DFT results

crystal	symmetry	system	theory	WF [eV]
MnP-type PdSn(001)	-	-	r2SCAN	4.27
TiCu3Zn(110)	#63	-	r2SCAN	4.04
Sc2SiTe(10-17)	#166	-	r2SCAN	4.54
GdNi3AlB(10-11)	#191	-	r2SCAN	3.34
TaTe5(021)	#63	-	r²SCAN+D4	4.46
Nb4Au(115)	#69	-	r2SCAN	4.50
Pt3Te2(10-10)	#155	-	r2SCAN	4.86
DyRhBi	P-62m	(30-32) surface	r2SCAN	3.71
Fe2Ni	Cmcm	(131) surface	r2SCAN	4.76
Y2Te5(010)	#63	-	r²SCAN+rVV10	4.97
ScAg2(112)	#139	-	r²SCAN+rVV10	3.32
TaSi(001)	#129	-	r2SCAN	4.67
Nb3NiSi3(113)	#12	without spin polarization	r2SCAN	4.64
LiTiCoGe(110)	#216	without spin polarization	PBEsol	3.32
Tb4SnSe3	I4/mmm	(100) surface	r²SCAN+rVV10	3.14
Hf2Cr2C3(31-1)	#12	-	r2SCAN	3.87
Zr5CdBi3(10-10)	#193	-	r2SCAN	4.05
A15 Ti3Ir	Pm-3n	(321) surface	r2SCAN	3.66
Pd5Te2(001)	#12	-	r2SCAN	4.86
Sc5SbTe4(001)	#87	-	r2SCAN	3.19
Ca2Al3Si(11-23)	#166	-	r2SCAN	3.34
Ir2Al3(013)	#71	-	r2SCAN	4.44
Y4ZrN5(310)	#87	-	r2SCAN	1.84
NbPt3	P21/m	(100) surface	r2SCAN	5.16
Tl2PbSb(130)	#57	-	r²SCAN+rVV10	3.83
TaNb6In(211)	#200	-	r2SCAN	3.91
Li6Ba2Mg(221)	#12	-	r²SCAN+rVV10	2.86
Ta4Ir(121)	#87	-	r2SCAN	4.58
Hf2CuAl3(11-23)	#166	-	r2SCAN	4.11
YSn2(130)	#63	-	PBEsol	3.87
Sc2Mn3Ir(110)	#12	-	r2SCAN	3.13
Ti2ReOs	Fm-3m	(221) surface	r²SCAN+rVV10	4.17